Simulation summary

Stillinger-Weber (force field) predicts that ZnCdSSe (P63mc) (ε_biax = +1% in the (10-10) plane) has an energy relative to the unstrained cell of 1.989 meV/atom and a mean in-plane stress, positive in tension of 1.345 GPa.

DFT (PBEsol) predicts that SnNi7 (Fm-3m) has an energy of formation of -0.05 eV/atom.

GAM predicts that MnKAgTe2 (I-4m2) has a net moment of 0.00 μB/atom.

DFT (r2SCAN) gives AlIr6Y2 (C2/m) (at the lattice parameters of Y2Pt6Al) a density of states within about 0.2 eV of the Fermi level of 0.700 states/eV per atom.

PET-OMAD-S (machine-learned potential) gives tantalum monoarsenide (TaAs) (I41md) (strained +1.8% in shear between [110] and [001]) an energy relative to the unstrained cell of 1.534 meV/atom and a shear stress of 1.594 GPa.

MACE-MPA-0 (machine-learned potential) predicts that ZnIr2Ta2 (P4/mbm) has an energy of formation of -0.38 eV/atom.

DFT (r2SCAN) predicts that CaMnRuGe2 (I-4m2) (spins up-up-down) has a net moment of 0.19 μB/atom.

DFT (r2SCAN) gives Au4CdAs2 (R-3m) (remark: doubtful: it relaxed to a cell whose proportions differ from the given one's by over 8%) an energy of formation of 0.15 eV/atom.

DFT (r2SCAN) gives MoW2 (Cmcm) (under biaxial strain of +2.4% in the (001) plane, other dimensions fixed) a mean distance to the nearest neighbour of 2.761 Å, a shortest distance from Mo to its first shell of neighbours of 2.761 Å and a longest distance from Mo to its first shell of neighbours of 2.809 Å.

PET-OMat-S (machine-learned potential) gives HgCdSSe (P3m1) an elastic constant C44 of 13.14 GPa, a Poisson's ratio (Hill average) of 0.356, a longitudinal speed of sound in a polycrystal of 3.285 km/s, a transverse speed of sound in a polycrystal of 1.554 km/s and an elastic Debye temperature of 170.6 K.

DFT (r2SCAN) gives γ′-AlCu3 a lattice constant a of 4.193 Å, a lattice constant b of 5.109 Å, a lattice constant c of 4.502 Å, a density of 7.494 g/cm³ and a mean distance to the nearest neighbour of 2.549 Å.

EAM (force field) gives Ta8W (I4/mmm) (+5.4% shear strain between [100] and [001]) an energy relative to the unstrained cell of 14.53 meV/atom and a shear stress of 4.864 GPa.

hybrid DFT (HSE06) gives Sn2GaAlCa2H2 (P3m1) a computed smallest direct gap of 1.501 eV.

DFT (r2SCAN) predicts that Cu6Si2O7 (C2/m) has a mean distance from the Cu site to its first shell of neighbours of 2.066 Å.

DFT (r2SCAN) gives GaCu2PtSc4 (R-3m) an energy of formation of -0.69 eV/atom.

hybrid DFT (HSE06) gives Na3Ba3Sb2Bi (P-62m) (strained +2.4% in shear between [11-20] and [0001]) a mean electron mass of 0.15 m_e.

PET-OMAD-S (machine-learned potential) gives Ta2WSiC4 (P3m1) a lowest optical phonon at the zone centre (negative if imaginary) of 56.34 cm⁻¹.

HISS gives BaCa2Zn11 (Immm) (+1.12% shear strain between [001] and [100]) a density of states within about 0.4 eV of the Fermi level of 0.268 states/eV per atom.

DFT (PBEsol) predicts that AgNiCo3Nb (R3m) has a lattice constant a of 4.672 Å, a lattice constant c of 11.63 Å, a density of 9.885 g/cm³ and a mean distance to the nearest neighbour of 2.473 Å.

rev-vdW-DF2 predicts that Ge2TeSe6 (C2/m) (ε_biax = +1.6% in the (010) plane) has a volume of 25.1 Å³/atom.

DFT (r2SCAN) predicts that 6H-carborundum (remark: doubtful: the result may have an error that comes from the set-up or the analysis) has a hole mass (harmonic mean over directions) of 0.601 m_e. When it is measured, the hole mass is 1 m_e (6H, p-type, Hall measurements).

DFT (PBEsol) gives Sn4GeSi3 (P3m1) (under 1 GPa pressure) a density of states within about 0.2 eV of the Fermi level of 0.282 states/eV per atom.

RS-DDH gives TiPb2O4 (I4/mmm) (under 9 GPa pressure) a computed band gap of 2.14 eV.

hybrid DFT (HSE06) predicts that HgSn2Cd2Te5 (P-1) (44% unlike-species pairs, P-1 ordering) has a density of states within about 0.4 eV of the Fermi level of 0.202 states/eV per atom.

DFT (r2SCAN) gives Mn2TiP2 (I4/mmm) a computed band gap of 0.00 eV.

PET-OMat-S (machine-learned potential) gives RhNi2Cu2Al5 (P4mm) a volume of 12.8 Å³/atom.

r2SCAN+D3(BJ) predicts that β-divanadium pentoxide (+3% strain applied along the [010] axis) has a longest distance from O to its first shell of neighbours of 1.910 Å and a mean transverse strain of -1.382 %.

DFT (PBEsol) gives ScNbInC (P-3m1) an elastic constant C33 of 221.2 GPa, an elastic constant C44 of 75.34 GPa, a Poisson's ratio (Hill average) of 0.234, a longitudinal speed of sound in a polycrystal of 5.898 km/s, a transverse speed of sound in a polycrystal of 3.477 km/s and an elastic Debye temperature of 449.4 K.

DFT (r2SCAN) gives ZrPt2TeSe5 (Cm) a hole mass (harmonic mean over directions) of 0.778 m_e.

DFT (PBEsol) gives Zn6HgTe7 (I-4m2) a volume of 28.9 Å³/atom.

GW (G₀W₀@r2SCAN) gives Al2ClBr5 (Pm) (remark: doubtful: differences from other cells or methods may come from unequal k-meshes, smearings or other settings) a computed band gap of 6.85 eV.

DFT (PBEsol) predicts that Bi2SnMg (P4/mmm) (remark: doubtful) has a density of states within about 0.2 eV of the Fermi level of 0.525 states/eV per atom and a mean Fermi velocity of 7.792 10⁵ m/s.